DFT results

At the HSE level, In on Hf's site next to interstitial H in monoclinic HfO2 (space group P21/c) (charge +1, spin 1/2, about C1 symmetry, nucleus: Hf with 7 O at 2.05 to 2.27 Å, 2.11 Å from the atom with the most spin) shows a Voronoi spin population of the atom of -0.007 electrons, a p-orbital spin population in the atom's PAW sphere of -0.001 electrons and a d-orbital spin population in the atom's PAW sphere of -0.008 electrons.

At the r2SCAN on HSE06 geometries level, a complex of a Zr atom occupying an Y lattice site and the O vacancy (ZrY–VO) in cubic yttrium sesquioxide (space group Ia-3) (charge 0, spin 1/2, on the Y site with 6 O at a mean 2.28 Å, about C1 symmetry, nucleus: Y with 5 O at 2.26 to 2.32 Å, 3.75 Å from the atom with the most spin) shows a Voronoi spin population of the atom of 0.174 electrons.

According to PBEsol on HSE06 geometries, an Au atom occupying a Ga lattice site (AuGa) in α-gallium mononitride (charge 0, spin 1, about Cs symmetry, nucleus: Au with 4 N at 2.12 to 2.20 Å, part of the defect and with the most spin) (remark: the ground state is unsure) has a Voronoi spin population of the atom of 0.592 electrons.

According to PBEsol on HSE06 geometries, a Zn atom occupying a Si lattice site (ZnSi) in 3C-carborundum (space group F-43m) (3C polytype, charge 0, spin 1, about C3v symmetry, nucleus: Si with 4 C at 1.85 to 1.89 Å, 1.85 Å from the atom with the most spin, mean of 3 alike) has a Voronoi spin population of the atom of 0.004 electrons.

According to r2SCAN on HSE06 geometries, O on P's site next to a vacancy of In in zinc-blende InP (space group F-43m) (charge -1, spin 1/2, about Cs symmetry, nucleus: P with 3 In at 2.51 to 2.53 Å, 3.98 Å from the atom with the most spin, mean of 2 alike) has a Voronoi spin population of the atom of 0.032 electrons.

At the r2SCAN on HSE06 geometries level, a complex of a W atom occupying a Hf lattice site and the O vacancy (WHf–VO) in hafnium zirconate (space group Pc) (polar orthorhombic phase, Hf and Zr in alternate (001) planes, charge +3, spin 1/2, on the O site with 2 Hf and 2 Zr at a mean 2.19 Å, about C1 symmetry, nucleus: W with 6 O at 1.81 to 2.13 Å, part of the defect and with the most spin) shows a Voronoi spin population of the atom of 0.702 electrons.

According to r2SCAN on HSE06 geometries, a complex of a P atom occupying a Si lattice site and the O vacancy (PSi–VO) in zircon-type hafnium(IV) silicate (charge 0, spin 1/2, about Cs symmetry, nucleus: Hf with 7 O at 2.11 to 2.28 Å, 3.58 Å from the atom with the most spin) (remark: this charge is never the stable one) has a Voronoi spin population of the atom of 0.198 electrons.

According to PBEsol on HSE06 geometries, a complex of a Ti atom occupying a Zr lattice site and a F interstitial (Ti_Zr–F_i) in monoclinic zirconium(IV) oxide (space group P21/c) (charge -2, spin 1/2, about C1 symmetry, nucleus: Zr with 7 O at 2.08 to 2.25 Å, 3.39 Å from the atom with the most spin) has a Voronoi spin population of the atom of 0.014 electrons.

According to r2SCAN on HSE06 geometries, a complex of a Hf atom occupying a La lattice site and a N atom occupying an O lattice site (HfLa–NO) in hexagonal lanthanum sesquioxide (charge +1, spin 1/2, on the O site with 6 La at a mean 2.73 Å, about C1 symmetry, nucleus: La with 7 O at 2.35 to 2.85 Å, 4.83 Å from the atom with the most spin) (remark: this charge is never the stable one) has a Voronoi spin population of the atom of 0.002 electrons.

At the r2SCAN on HSE06 geometries level, a complex of a Si atom occupying a Ga lattice site and a H interstitial (Si_Ga–H_i) in zinc-blende gallium monophosphide (space group F-43m) (charge +1, spin 1/2, about C3v symmetry, nucleus: P with 1 H at 1.62 Å and 3 Ga at 2.34 Å, with the most spin) (remark: this charge is never the stable one) shows a Voronoi spin population of the atom of 0.362 electrons.

At the r2SCAN on HSE06 geometries level, a Sn-vacancy complex (SnC–VC) in cubic diamond (carbon) (charge -1, spin 1/2, about C2h symmetry, nucleus: C with 4 C at 1.51 to 1.55 Å, 1.51 Å from the atom with the most spin, mean of 4 alike) shows a Voronoi spin population of the atom of -0.002 electrons.

According to PBEsol on HSE06 geometries, a vanadium atom occupying a Si lattice site in β-trisilicon tetranitride (charge -1, spin 1, about Cs symmetry, nucleus: Si with 4 N at 1.67 to 1.75 Å, 2.96 Å from the atom with the most spin, mean of 2 alike) has a Voronoi spin population of the atom of 0.013 electrons.

According to r2SCAN on HSE06 geometries, an Au atom occupying a Si lattice site (AuSi) in zinc-blende SiGe (an ordered alloy, charge +1, spin 1, about C1 symmetry, nucleus: Au with 4 Ge at 2.49 to 2.53 Å, part of the defect and with the most spin) (remark: the ground state is unsure) has a Voronoi spin population of the atom of 0.305 electrons.

At the PBEsol on HSE06 geometries level, a complex of a Si atom occupying an As lattice site and a Si atom occupying an As lattice site (SiAs–SiAs) in zinc-blende gallium monoarsenide (space group F-43m) (charge -1, spin 1/2, about C2v symmetry, nucleus: Ga with 1 Si at 2.38 Å and 3 As at 2.46 to 2.48 Å, 2.38 Å from the atom with the most spin, mean of 4 alike) (remark: probably depends on the cell's size) shows a Voronoi spin population of the atom of 0.002 electrons.

According to r2SCAN on HSE06 geometries, a substitutional Ag dopant (AgSi) in c-elemental silicon (charge +1, spin 1, about Cs symmetry, nucleus: Ag with 4 Si at 2.47 to 2.54 Å, part of the defect, 2.49 Å from the atom with the most spin) (remark: the ground state is unsure) has a Voronoi spin population of the atom of 0.289 electrons.

According to PBEsol on HSE06 geometries, a complex of a substitutional Sn dopant and a H interstitial (Sn_Ge–H_i) in α-germanium (at the measured lattice, charge 0, spin 1/2, about C3v symmetry, nucleus: Ge with 4 Ge at 2.45 Å, 6.26 Å from the atom with the most spin, mean of 3 alike) (remark: this charge is never the stable one; not a gapped ground state in this method; sensitive to the k-mesh) has a Voronoi spin population of the atom of 0.008 electrons.